We ran HSE06 hybrid DFT on Po (No. 154) and found that its softest optical mode frequency at q = 0 (negative if unstable) is 61.52 cm-1.